We ran HSE06 + Boltzmann transport with a constant mean free path on SrPt5 in P6/mmm (r2SCAN structure) (remark: the same calculation in r2SCAN missed its lab check; the mean Hall coefficient's sign depends on the scattering that is assumed) and found that its initial slope dρ_H/dB of the ordinary Hall resistivity for B ∥ a at 295 K (negative if electron-like) is -2.58 ×10⁻¹⁰ m³/C, its low-field ordinary Hall coefficient RH at 295 K for B ∥ c is -0.279 ×10⁻¹⁰ m³/C and its orientationally averaged weak-field ordinary Hall coefficient at 295 K is -1.81 ×10⁻¹⁰ m³/C.
When titanium diarsenide (TiAs₂) in Pnnm (relaxed using the r2SCAN functional, c the shortest axis and b the longest) is calculated with HSE06 + Boltzmann transport with a constant mean free path (remark: the same calculation in r2SCAN missed its lab check; so anisotropic that a polycrystal's value can lie far from the mean), the initial slope dρ_H/dB of the ordinary Hall resistivity for B ∥ a at 295 K (negative if electron-like) is 2.13 ×10⁻¹⁰ m³/C, the ordinary low-field Hall coefficient RH for B ∥ b at 295 K (negative for electrons) is -2.18 ×10⁻¹⁰ m³/C, the low-field ordinary Hall coefficient RH at 295 K for B ∥ c is -49.6 ×10⁻¹⁰ m³/C and the orientationally averaged weak-field ordinary Hall coefficient at 295 K is -16.6 ×10⁻¹⁰ m³/C.
We ran r2SCAN with spin–orbit coupling + Boltzmann transport with a constant mean free path on Au₃Cd₅ in I4/mcm (r2SCAN-relaxed structure) (remark: the same calculation in r2SCAN missed its lab check) and found that its initial slope dρ_H/dB of the ordinary Hall resistivity for B ∥ a at 295 K (negative if electron-like) is -4.10 ×10⁻¹⁰ m³/C, its low-field ordinary Hall coefficient RH at 295 K for B ∥ c is -8.65 ×10⁻¹⁰ m³/C and its orientationally averaged weak-field ordinary Hall coefficient at 295 K is -5.62 ×10⁻¹⁰ m³/C.
We ran PBEsol + Boltzmann transport with a constant relaxation time on B33 HfNi in Cmcm (r²SCAN geometry, a < c < b setting) (remark: the same calculation in r2SCAN missed its lab check on Hall coefficients for a constant mean free path; a component's sign depends on the scattering that is assumed) and found that its initial slope dρ_H/dB of the ordinary Hall resistivity for B ∥ a at 295 K (negative if electron-like) is -4.16 ×10⁻¹⁰ m³/C, its ordinary low-field Hall coefficient RH for B ∥ b at 295 K (negative for electrons) is -0.451 ×10⁻¹⁰ m³/C, its low-field ordinary Hall coefficient RH at 295 K for B ∥ c is -2.37 ×10⁻¹⁰ m³/C and its orientationally averaged weak-field ordinary Hall coefficient at 295 K is -2.33 ×10⁻¹⁰ m³/C.
We ran r2SCAN with spin–orbit coupling + Boltzmann transport with a constant relaxation time on YRh₃B₂ in P6/mmm (r2SCAN-relaxed structure) (remark: the same calculation in r2SCAN missed its lab check on Hall coefficients for a constant mean free path; a component's sign depends on the scattering that is assumed; so anisotropic that a polycrystal's value can lie far from the mean) and found that its initial slope dρ_H/dB of the ordinary Hall resistivity for B ∥ a at 295 K (negative if electron-like) is 1.62 ×10⁻¹⁰ m³/C, its low-field ordinary Hall coefficient RH at 295 K for B ∥ c is -1.89 ×10⁻¹⁰ m³/C and its orientationally averaged weak-field ordinary Hall coefficient at 295 K is 0.453 ×10⁻¹⁰ m³/C.
When TaRhP in Pnma (after r2SCAN structural relaxation, unit cell with b < a < c) is calculated with PBEsol + Boltzmann transport with a constant mean free path (remark: the same calculation in r2SCAN missed its lab check), the initial slope dρ_H/dB of the ordinary Hall resistivity for B ∥ a at 295 K (negative if electron-like) is -0.779 ×10⁻¹⁰ m³/C, the ordinary low-field Hall coefficient RH for B ∥ b at 295 K (negative for electrons) is -5.34 ×10⁻¹⁰ m³/C, the low-field ordinary Hall coefficient RH at 295 K for B ∥ c is -3.19 ×10⁻¹⁰ m³/C and the orientationally averaged weak-field ordinary Hall coefficient at 295 K is -3.10 ×10⁻¹⁰ m³/C.
We ran r2SCAN with spin–orbit coupling + Boltzmann transport with a constant relaxation time on Nb₃Se₄ in P6₃/m (r2SCAN-relaxed structure) (remark: the same calculation in r2SCAN missed its lab check on Hall coefficients for a constant mean free path; the mean Hall coefficient's sign depends on the scattering that is assumed; so anisotropic that a polycrystal's value can lie far from the mean) and found that its initial slope dρ_H/dB of the ordinary Hall resistivity for B ∥ a at 295 K (negative if electron-like) is -12.2 ×10⁻¹⁰ m³/C, its low-field ordinary Hall coefficient RH at 295 K for B ∥ c is 43.4 ×10⁻¹⁰ m³/C and its orientationally averaged weak-field ordinary Hall coefficient at 295 K is 6.30 ×10⁻¹⁰ m³/C.
When YCuAl in P-62m (r2SCAN-relaxed structure) is calculated with PBEsol + Boltzmann transport with a constant relaxation time (remark: the same calculation in r2SCAN missed its lab check on Hall coefficients for a constant mean free path), the initial slope dρ_H/dB of the ordinary Hall resistivity for B ∥ a at 295 K (negative if electron-like) is 2.19 ×10⁻¹⁰ m³/C, the low-field ordinary Hall coefficient RH at 295 K for B ∥ c is 5.99 ×10⁻¹⁰ m³/C and the orientationally averaged weak-field ordinary Hall coefficient at 295 K is 3.46 ×10⁻¹⁰ m³/C.
We ran r2SCAN with spin–orbit coupling + Boltzmann transport with a constant mean free path on NbIr₃ in Pm-3m (r2SCAN-relaxed structure) (remark: the same calculation in r2SCAN missed its lab check) and found that its ordinary RH at 295 K (low-field limit, negative if electron-like) is 0.686 ×10⁻¹⁰ m³/C.
When FeSi-type rhenium monosilicide (r2SCAN-relaxed structure) is calculated with PBEsol + Boltzmann transport with a constant mean free path (remark: the same calculation in r2SCAN missed its lab check; the mean Hall coefficient's sign depends on the scattering that is assumed), the ordinary RH at 295 K (low-field limit, negative if electron-like) is 0.250 ×10⁻¹⁰ m³/C.
When SrIn₄ in C2/m (r2SCAN-optimized geometry with lattice parameters b < c < a) is calculated with PBEsol + Boltzmann transport with a constant mean free path (remark: the same calculation in r2SCAN missed its lab check; the mean Hall coefficient's sign depends on the scattering that is assumed; so anisotropic that a polycrystal's value can lie far from the mean), the orientationally averaged weak-field ordinary Hall coefficient at 295 K is -1.34 ×10⁻¹⁰ m³/C.
We ran LAK + Boltzmann transport with a constant relaxation time on LiRuIn2 in Fm-3m (r2SCAN structure) (remark: the same calculation in r2SCAN missed its lab check on Hall coefficients for a constant mean free path; the mean Hall coefficient's sign depends on the scattering that is assumed) and found that its ordinary RH at 295 K (low-field limit, negative if electron-like) is 0.661 ×10⁻¹⁰ m³/C.
When ZrCu in P21/m (r2SCAN structure, axes a < b < c) is calculated with PBEsol + Boltzmann transport with a constant mean free path (remark: the same calculation in r2SCAN missed its lab check; the lattice has imaginary phonons at 295 K in one or more functionals; the mean Hall coefficient's sign depends on the scattering that is assumed), the orientationally averaged weak-field ordinary Hall coefficient at 295 K is -0.204 ×10⁻¹⁰ m³/C.
We ran HSE06 + Boltzmann transport with a constant relaxation time on NiAs-type IrSn (r2SCAN-relaxed structure) (remark: the same calculation in r2SCAN missed its lab check on Hall coefficients for a constant mean free path; a component's sign depends on the scattering that is assumed) and found that its initial slope dρ_H/dB of the ordinary Hall resistivity for B ∥ a at 295 K (negative if electron-like) is -0.550 ×10⁻¹⁰ m³/C, its low-field ordinary Hall coefficient RH at 295 K for B ∥ c is -0.183 ×10⁻¹⁰ m³/C and its orientationally averaged weak-field ordinary Hall coefficient at 295 K is -0.428 ×10⁻¹⁰ m³/C.
When potassium (K) in Cmcm (r2SCAN-relaxed structure, a < b < c) is calculated with LAK + Boltzmann transport with a constant relaxation time (remark: the same calculation in r2SCAN missed its lab check on Hall coefficients for a constant mean free path; in the main functional it relaxed into a higher symmetry), the initial slope dρ_H/dB of the ordinary Hall resistivity for B ∥ a at 295 K (negative if electron-like) is -4.89 ×10⁻¹⁰ m³/C, the ordinary low-field Hall coefficient RH for B ∥ b at 295 K (negative for electrons) is -4.87 ×10⁻¹⁰ m³/C, the low-field ordinary Hall coefficient RH at 295 K for B ∥ c is -4.79 ×10⁻¹⁰ m³/C and the orientationally averaged weak-field ordinary Hall coefficient at 295 K is -4.85 ×10⁻¹⁰ m³/C.
When Ir5Sn7 in I4mm (r2SCAN structure) is calculated with r2SCAN with spin–orbit coupling + Boltzmann transport with a constant mean free path (remark: the same calculation in r2SCAN missed its lab check), the initial slope dρ_H/dB of the ordinary Hall resistivity for B ∥ a at 295 K (negative if electron-like) is 12.6 ×10⁻¹⁰ m³/C, the low-field ordinary Hall coefficient RH at 295 K for B ∥ c is 10.7 ×10⁻¹⁰ m³/C and the orientationally averaged weak-field ordinary Hall coefficient at 295 K is 12.0 ×10⁻¹⁰ m³/C.